Simulation summary

Crystal & Symmetry & System & Functional & Remark & ⁶⁹Ga isotropic hyperfine coupling [MHz] & b(⁶⁹Ga) (axial hf term, A∥ = a + 2b) [MHz] \\
\hline
wurtzite gallium(III) nitride & P6₃mc, hexagonal & Zn–vacancy defect pair (Zn_Ga–V_N), charge +1, spin 1/2, about Cs symmetry, nucleus: Ga with 4 N at 1.93 to 1.98 Å, 3.07 Å from the atom with the most spin, mean of 2 alike & DD-PBE0 on HSE06 geometries & this charge is never the stable one; rough, as it's sensitive to the k-mesh; the isotropic part lacks core polarization & 22.3 & 1.62 \\